Simulation summary

the Ni(001)/Y2O3(110) (bixbyite type) interface was studied in r²SCAN+rVV10, where its interface spacing equals 1.92 angstrom.

Cr(110) on YF3(111) (β-YF3 structure) was studied in r²SCAN+rVV10, where its interface spacing equals 1.89 angstrom.